Compound	Space group	Theory	Result
Co6Pd2Sn3Sb	Pmm2	MACE-MPA-0 (machine-learned potential)	Voigt–Reuss–Hill shear modulus 40.33 GPa; Hill-averaged Young's modulus 107.8 GPa; Poisson's ratio from the Hill-averaged bulk and shear moduli 0.337; aggregate compressional wave velocity V_P 4.308 km/s; aggregate shear-wave velocity V_S 2.137 km/s; Debye temperature Θ_D from the average sound velocity 281.2 K
CoAg2CuSn4 intermetallic	#156	PET-OMat-S (machine-learned potential)	Voigt–Reuss–Hill shear modulus 17.72 GPa; Hill-averaged Young's modulus 49.03 GPa; elastic tensor component C11 88.35 GPa; elastic tensor component C12 71.25 GPa; elastic tensor component C13 54.61 GPa; elastic tensor component C33 93.98 GPa